When NbMo2In9 (Fmmm) is calculated with rVV10, the mean density of states in a window of roughly ±0.4 eV centred on E_F is 0.433 states/eV per atom, the spin polarization near E_F is 20.35 % and the maximum spin magnetic moment on a single atom is 0.797 Bohr magnetons.
We ran r²SCAN+D3(BJ)-ATM on BaPdZn2Si (No. 107) and found that its mean density of states in a window of roughly ±0.2 eV centred on E_F is 0.431 states/eV per atom.
We ran SCAN on Na4LiI5 (Immm) (remark: doubtful: it includes the strain energy of another functional's geometry) and found that its E_f is -1.57 eV/atom.
Experimentally, unstrained ZrN (cubic, Fm-3m) has a density of 7.3 g/cm³ (293 K). Experimentally, unstrained ZrN (rock salt, Fm-3m) has a = 4.61 Å. When rock-salt ZrN (Fm-3m) (-0.8% biaxial strain in the (111) plane) is calculated with r²SCAN, the lattice constant a is 4.573 Å, the crystal density is 7.310 g/cm^3, the avg. NN distance r_NN is 2.286 Å, the d_min(Zr–first shell) is 2.286 Å, the longest Zr–X distance (X = first-shell neighbor) is 2.286 Å and the strain along the (111) plane normal is 0.722 %.
We ran MACE-MPA-0 (machine-learned potential) on Mg3TaN3 (No. 63) (+2% biaxial strain in the (100) plane) and found that its E_strained − E_unstrained is 3.214 meV per atom and its direction-averaged in-plane stress σ_ip (positive for tension) is 1.898 GPa.
We ran LDA on Na2TlPSe4 (I-42m) and found that its calculated energy gap is 1.66 eV.
We ran PET-OMAD-S (machine-learned potential) on TaNbPd3 (Cmcm) (remark: without LO-TO splitting) and found that its ω_max(Γ) is 220 cm^-1.
We ran r²SCAN+D4 on Cs2SiS3 (No. 12) (-2.25% uniaxial strain along [010]) and found that its calculated energy gap is 3.38 eV.
When phosphorus triiodide (No. 2) is calculated with r²SCAN+D3(BJ), the calculated energy gap is 2.02 eV.
We ran GGA-PBEsol on SrZnPtO4 (No. 10) and found that its Hill-averaged shear modulus G_H is 47.36 GPa, its VRH-averaged elastic modulus E is 124.4 GPa, its highest Gamma-point phonon wavenumber of the calculated cell is 547.4 cm^-1, its alloy formation enthalpy from the Cmmm parent compounds Zn2PtO4 and Sr2PtO4 is -35.36 meV per atom, its Poisson's ratio (Voigt–Reuss–Hill average) is 0.313 and its polycrystalline longitudinal elastic wave velocity v_l is 4.935 km/s.
We ran PET-MAD-S 1.6 (machine-learned potential) on Sr3CaBr8 (I4/mmm) (remark: without LO-TO splitting) and found that its ω_max(Γ) is 164 cm^-1.
When PNO (No. 9) (+3% biaxial strain in the (001) plane) is calculated with HSE12s, the calculated minimum direct energy gap is 7.293 eV.